First-principles data

[r2SCAN] interstitial-type O defect near the interface of a monoclinic HfO2(001) layer on non-crystalline SiO2, 0.3 Å into the monoclinic HfO2 from interface 2, bonded to 2 Si at charge +2, bonded to 2 Si at charge -2 (remark: one site in one model; the defect moves or rebonds away from this site; its depth differs with its charge; the same calculation in HSE06 missed its lab check): effective correlation energy U_eff at charge state +1 = 0.45 eV, effective correlation energy U_eff at charge state 0 = 1.11 eV
[HISS] substitutional P_Si near the interface of Si4O5N2 with an Si(001) substrate, at a depth of 1.6 Å in amorphous Si4O5N2 from interface 2, with 1 N and 3 O nearest neighbors (remark: one site in one model; includes a wider rearrangement of the stack; the same calculation in HSE06 missed its lab check): effective correlation energy U_eff at charge state 0 = -0.07 eV